First-principles data

| formula | space group | method | cell volume per atom [A^3/atom] |
|---|---|---|---|
| Mn3Ir4Al | Pmmm | r2SCAN | 13.8 |
| BiZr4N2S | P-6m2 | r2SCAN | 16.6 |
| SrPdV2O8 | P-3m1, #164 | r2SCAN | 14.7 |
| UO2(H3PO2)(H2PO2)2 | P212121, #19 | r2SCAN | 11.9 |
| NiPt6Zn | P4/mmm, #123 | r2SCAN | 14.5 |
| Zr2Pd4Pt | C2/m, #12 | r2SCAN | 16.5 |
| Cr3NiB6 | Amm2, #38 | r2SCAN | 8.0 |
| LiTl2LaCl6 | P21/c | r²SCAN+rVV10 | 27.8 |